HSE06-D3//r²SCAN+rVV10 run on AlCl3 adsorbed on amorphous Si3N4 (NH2: 4.3 nm⁻², NH: 4.3 nm⁻²), undissociated, 0.86 molecules/nm² (remark: not checked against measurements; one small patch, and a learned potential made the glass; counts from the monomer, though the vapour can be largely dimers; the surface is metastable, as it has a lower form) finished: adsorption energy E_ads (negative = exothermic) = -2.73 eV
transition-state theory on ωB97M-V//r²SCAN+rVV10 run on α-cristobalite SiO2(101) surface with 4.9 Si-H groups per nm², reaction Si-H* + Ru(tmm)(CO)3 → Si-Ru(CO)3(tmm·H)* (Ru(tmm)(CO)3 = tricarbonyl(trimethylenemethane)ruthenium), 1.63 nm² surface unit cell, gas-phase pressure of 10 Pa (remark: r2SCAN+rVV10 missed its lab check on sticking probabilities; with estimated vibrations) finished: lg(r_net / s⁻¹) per site, competing pathways excluded, T = 150 °C = -26.9, lg(r_net / s⁻¹) per site, competing pathways excluded, T = 250 °C = -21.6, lg(r_net / s⁻¹) per site, competing pathways excluded, T = 350 °C = -18.0, lg(r_net / s⁻¹) per site, competing pathways excluded, T = 450 °C = -15.4